thermal ALD of Ru on Ru(0001) using Ru(CO)5 and N2H4, doses: 10 Pa for 2 s then 100 Pa for 10 s, with 5 s purges | a mean-field microkinetic model on RPBE//rev-vdW-DF2 (worse than guessing on published processes) (remark: this model missed its lab check; the model has no sink for the precursor's carbon, so any that stays limits growth; unlimited, CVD-like growth from an endless supply of gas) | net growth per cycle of ruthenium at a deposition temperature of 100 °C 770 atoms/nm² | net growth per cycle of ruthenium at a deposition temperature of 200 °C 130000 atoms/nm² | net growth per cycle of ruthenium at a deposition temperature of 300 °C 140000 atoms/nm² | net growth per cycle of ruthenium at a deposition temperature of 400 °C 130000 atoms/nm²
TS(ZnCl2 + SiH4 → Zn(SiH3)Cl + HCl, gas-phase silylation), singlet-state reaction | ωB97X-D3(BJ) | interatomic distance R(Zn-Cl) of the cleaving bond 2.39 Å | Mayer bond order of the breaking Zn–Cl bond 0.56 | interatomic distance R(H-Si) of the cleaving bond 1.92 Å | Mayer bond order of the breaking H–Si bond 0.29 | r_Zn–Si (forming bond) 2.51 Å | Mayer bond order of the forming Zn-Si bond 0.64
adsorbed CH3NCH2 on silicon-terminated MoSi2(10-11) (hexagonal polymorph) | detailed balance with unit sticking on RPBE//rev-vdW-DF2 (remark: the same calculation in rev-vdW-DF2 missed its lab check on binding energies) | log10(k_des/s⁻¹) at 200 °C 9.3 | log10(k_des/s⁻¹) at 300 °C 10.8 | log10(k_des/s⁻¹) at 400 °C 11.9
HF-mediated Y–O bond scission in the Y2O3 model cluster Y(OH)2(H2O)-OY(OH)2(H2O) in water, 3 additional explicit water molecules, 1 M etchant, pathway in which the metal first binds the incoming group | B3LYP-D4/C-PCM (remark: this method missed its lab check; the metal has fewer neighbors than in many solids, so may react far more easily than its film; the metal may hold too few waters; ωB97M-V's barriers on metals are below measured ones; forms with a further bridge, which can be much lower, were left out) | free energy rise between the two structures that determine the ωB97M-V barrier (25 °C) 34.4 kJ mol⁻¹
wurtzite AlN (space group P6_3mc, no. 186), nitrogen on the aluminum site (N_Al), N↑ − N↓ equivalent to 1 μB at q = +1 and 0 μB at q = 0 | DFT-r2SCAN (remark: other motions may carry the capture; the carrier changes its orbital on the way; one vibration describes it poorly; such barriers missed their lab check, and real ones can be far lower) | nonradiative electron capture barrier in the Marcus approximation, charge state +1 before capture 0.88 eV
gaseous V(OMe)2⁻, triplet, anion of: dimethoxovanadium | PBE0-D3(BJ)//ωB97X-D3(BJ) | relative electronic energy of the quintet state (triplet = 0) 0.26 eV
first transition structure for hydrolytic scission of the Si-N bond of Si(NH2)3-NHSi(CH3)3, a molecular model of SiCN, in water, 3 further explicit waters, in pure water, associative path; at this point: Si-O forms | ωB97M-V/SMD//B3LYP-D4 | Si-N Wiberg bond order (bond to the leaving group) 0.79 | IAO charge on the central Si atom 1.73 e | IAO atomic charge on the departing N atom -1.18 e | WBI(Si–O, forming) 0.16
Cu (space group Fm-3m, no. 225), H–vacancy complex | RPBE on rescaled r2SCAN geometries (remark: not checked against measurements) | log₁₀(N_vac/N_host) for a trapped H fraction of 0.5 at T = 100 °C -3.9 | log₁₀(N_vac/N_host) for a trapped H fraction of 0.5 at T = 400 °C -2.5 | log₁₀(N_vac/N_host) for a trapped H fraction of 0.5 at T = 800 °C -1.9
RuCp2 adsorbed on hydroxylated monoclinic ZrO2(-111), with 4.5 bridging OH per nm², non-dissociative adsorption, θ = 0.75 nm⁻² | r2SCAN+rVV10 | surface deformation energy 0.12 eV | energy cost of distorting the adsorbate from its free geometry to its adsorbed geometry 0.03 eV | interaction energy between the distorted adsorbate and distorted surface -1.01 eV | E_ads,nl (nonlocal dispersion part of the adsorption energy) -0.50 eV
Zn_Hf defect near the interface between amorphous HfO2 and the amorphous InGaZn4O7 beneath it, distance to interface 1 = 1.0 Å, in a-HfO2, O coordination number 5 | DFT-HSE06 (remark: one site in one model; a metastable level; this method missed its lab check) | (+1/0) charge transition level above the a-HfO2 VBM 0.93 eV | CTL (+1/0) depth below the a-HfO2 CBM 4.62 eV | (-1/-2) charge transition level above the a-InGaZn4O7 VBM 1.45 eV | CTL (-1/-2) depth below the a-InGaZn4O7 CBM 1.02 eV | (-1/-2) charge transition level above the a-HfO2 VBM 1.18 eV | CTL (-1/-2) depth below the a-HfO2 CBM 4.37 eV
LiMgPdSn (space group F-43m) | r2SCAN + Boltzmann transport with electron-phonon scattering (remark: this method missed its lab check on Hall coefficients for a constant mean free path) | ordinary R_H at 295 K (low-field limit, negative if electron-like) 2.10 ×10⁻¹⁰ m³/C | Hall mobility limited by electron-phonon scattering at T = 295 K 26 cm² V⁻¹ s⁻¹
a bilayer of α-In2Se3 (fourfold side up) on α-In2Se3 (fourfold side down) in AbBcA BaCcB stacking, at +2% biaxial strain, sites lettered from the bottom, anions in capitals | r2SCAN+rVV10 (remark: not checked against measurements) | highest valence-band energy minus the top-side vacuum energy, at 0.42 of the way from the Γ point to the K point -5.323 eV | layer 1 character of the valence-band maximum (bottom layer = 1) 51 % | layer 2 character of the valence-band maximum (bottom layer = 1) 49 % | CBM at Γ vs. vacuum (top surface) -4.502 eV | projected weight of the lowest-energy conduction band state on layer 1 from the bottom 49 % | projected weight of the lowest-energy conduction band state on layer 2 from the bottom 51 %